{"formula": "Sc4NiPt3Se14", "sg": "#166", "xc": "PBEsol", "calculated E_g [eV]": 0.00}
{"formula": "Sr3As2", "sg": "P-3m1", "case": "(0001) surface, 13.5 Å film", "xc": "r2SCAN", "calculated E_g [eV]": 1.35}